Simulation summary

| Formula | Case | Theory | Remark | Core-level O 1s binding-energy shift (relative to its element's mean in the defect-free film) [eV] |
|---|---|---|---|---|
| a-InGaZnO<sub>4</sub> (cooling rate 270 K/ps) | O atom (neighbours Ga at 1.83 Å (which has 4 O), In at 2.15 Å (6 O), In at 2.16 Å (5 O); 2.68 Å from the defect) at interstitial H (charge -1; as H on metal; nearest metals Zn at 1.7 Å, In at 1.9 Å, Zn at 2.6 Å, Ga at 2.8 Å and Ga at 3.0 Å) | HSE06 ΔSCF on r²SCAN geometries | not checked against measurements; a learned potential made the glass; usually not the lowest form at this charge; without the cell's charged background, about 0.2 eV higher per unit of positive charge | -0.49 |